## hexagonal Ni₃N, V_{N} (q = 0), 24-atom host supercell
r²SCAN results
average outward relaxation of the first-neighbor shell around the defect: -0.048 Å
largest displacement magnitude among host-lattice atoms: 0.060 Å

## MgRuCo₂C (space group P4/mmm), Mg_{Co} (q = 0), 30-atom host supercell
GGA-PBEsol results
average outward relaxation of the first-neighbor shell around the defect: 0.151 Å
largest displacement magnitude among host-lattice atoms: 0.151 Å

## IrCoNi₂Al₄ (space group R3̄m), V_{Ir} (q = 0), 32-atom host supercell
r²SCAN results
remark: doubtful: the result may have an error that comes from the set-up or the analysis
average outward relaxation of the first-neighbor shell around the defect: -0.033 Å

## Sc₄BiAsSe₂ (space group P2/m), V_{Se} (q = 0) (site 2 of 2), 32-atom host supercell
r²SCAN results
average outward relaxation of the first-neighbor shell around the defect: -0.021 Å
largest displacement magnitude among host-lattice atoms: 0.044 Å

## Y₆BS₅ (space group C2/m), V_{S} (q = 0) (site 2 of 3), 36-atom host supercell
r²SCAN results
average outward relaxation of the first-neighbor shell around the defect: -0.001 Å
largest displacement magnitude among host-lattice atoms: 0.023 Å

## Fe₈Co₇Ni (space group I4/mmm), Ni_{Co} (q = 0) (site 3 of 4), 32-atom host supercell
r²SCAN results
average outward relaxation of the first-neighbor shell around the defect: 0.006 Å
largest displacement magnitude among host-lattice atoms: 0.051 Å

## In₃GaAl₃P₇ (space group Cm), V_{P} (q = 0) (site 3 of 7), 42-atom host supercell
r²SCAN results
average outward relaxation of the first-neighbor shell around the defect: -0.160 Å
largest displacement magnitude among host-lattice atoms: 0.749 Å

## Ga6PAs2Sb3 (space group P3m1), neutral Sb-on-P antisite, 48-atom cell
GGA-PBEsol results
average outward relaxation of the first-neighbor shell around the defect: 0.174 Å
largest displacement magnitude among host-lattice atoms: 0.187 Å

## FeCo3Ni3 (space group P63/m), neutral Fe-on-Ni antisite, 28-atom cell
r²SCAN results
average outward relaxation of the first-neighbor shell around the defect: 0.019 Å
largest displacement magnitude among host-lattice atoms: 0.063 Å

## Ta₃WCo₈ (space group P3m1), V_{Ta} (q = 0) (next to 12 Co and 4 Ta), 36-atom host supercell
GGA-PBEsol results
average outward relaxation of the first-neighbor shell around the defect: -0.035 Å
largest displacement magnitude among host-lattice atoms: 0.270 Å

## In₇GaSb₈ (space group Pmm2), V_{In} (q = 0) (site 1 of 5), 32-atom host supercell
r²SCAN results
average outward relaxation of the first-neighbor shell around the defect: -0.299 Å
largest displacement magnitude among host-lattice atoms: 0.313 Å

## AuAsTe (space group Pca2₁), V_{Te} (q = 0), 24-atom host supercell
r2SCAN+D3(BJ) results
average outward relaxation of the first-neighbor shell around the defect: -0.096 Å
largest displacement magnitude among host-lattice atoms: 0.397 Å

## In₈Se₇S (space group P3m1), V_{Se} (q = 0) (site 2 of 7), 48-atom host supercell
r2SCAN+D3(BJ) results
average outward relaxation of the first-neighbor shell around the defect: -0.384 Å
largest displacement magnitude among host-lattice atoms: 0.385 Å

## RuIn₂ (space group P4/mmm), V_{In} (q = 0), 24-atom host supercell
r²SCAN results
average outward relaxation of the first-neighbor shell around the defect: -0.061 Å
largest displacement magnitude among host-lattice atoms: 0.160 Å

## Pb₂CdSSe₂ (space group I4mm), V_{S} (q = 0), 30-atom host supercell
r²SCAN results
average outward relaxation of the first-neighbor shell around the defect: -0.145 Å
largest displacement magnitude among host-lattice atoms: 1.034 Å

## Sr3Ir4Sn4 (space group I-42m), neutral Sr vacancy, 33-atom cell
r²SCAN results
average outward relaxation of the first-neighbor shell around the defect: -0.073 Å
largest displacement magnitude among host-lattice atoms: 0.223 Å